DFT results

When hydrogen in an interstitial position in AgZn$_{2}$GaO$_{4}$ (I$\bar{4}$2m, no. 121) is calculated with HSE06, the transition level ε(+/0) measured from the VBM is 1.62 eV and the transition level ε(+/0) measured down from the CBM is 0.03 eV.

We ran r²SCAN+U on the (001) surface of CaCrF5 (C2/c) (ending in half a plane of CaF over F) and found that its E − E$_{VBM}$ of occupied surface states is 0.40 eV, its depth of empty surface states below the conduction band minimum is 0.74 eV and its directionally averaged tensile surface stress is 0.1 N/m.